Simulation summary

- nitrogen on the oxygen site near the interface of a-HfO2 on a-In3GaZn2O8, layer: amorphous In3GaZn2O8, distance from interface 1: 2.6 Å, bonded atoms: 3 In + 1 Zn: HISS (remark: one site in one model; a metastable level in HSE06; the glass itself may hold the carrier; includes a wider rearrangement of the stack; not converged with the cell's size; its depth differs with its charge; the same calculation in HSE06 missed its lab check) (+4/+3) charge transition level above the VBM of amorphous In3GaZn2O8 2.65 eV, (+3/+2) charge transition level above the VBM of amorphous In3GaZn2O8 2.64 eV
- defect complex of an oxygen vacancy and an added sulfur atom near the a-Al2O3/a-In3GaZn2O8 heterointerface, 0.4 Å deep in a-Al2O3, measured from interface 1: HSE (remark: one site in one model; the passivant doesn't stay bonded at the defect; its depth differs with its charge; this method missed its lab check) (+6/+4) charge transition level above the VBM of amorphous In3GaZn2O8 1.20 eV, (+4/+2) charge transition level above the VBM of amorphous In3GaZn2O8 1.76 eV, (+4/0) charge transition level above the VBM of amorphous In3GaZn2O8 1.75 eV